Computed values

Formula, Space group, Case, Method, Result, expt.
AgLu2Mg, Fm-3m, -, HSE06, calculated E_gap 0.00 eV, -
InGa3P4, P3m1, -, r2SCAN0, "calculated direct gap Eg,dir 2.602 eV", -
ordered Cd0.2Zn0.8S0.8Te0.2, R3m, -, PET-MAD-S 1.6 (machine-learned potential), lowest optical phonon frequency at Γ (imaginary shown as negative) 34.25 cm^-1, -
C, Fd-3m, shear strain of +3.38% between the [001] and [110] directions, HSE06, calculated E_gap 5.22 eV, "unstrained C (diamond, Fd-3m): band gap 5.5 eV (298 K)"
GaRhSr, P4/nmm, under biaxial strain of -0.75% in the (001) plane, r2SCAN+SOC, electronic density of states near the Fermi level (within about 0.2 eV) 0.255 states/eV per atom; E_strained − E_unstrained 1.192 meV/atom; half-trace of the in-plane stress tensor (compression negative) -0.945 GPa, -
PtTa3, Pm-3n, -, LDA, E_form -0.43 eV per atom, -
Hf4GeSi, I422, -, HSE12, electronic density of states near the Fermi level (within about 0.2 eV) 0.322 states/eV per atom, -
Zn2SnSiBiAs3, P1, -, r2SCAN, me* 0.04 mₑ, -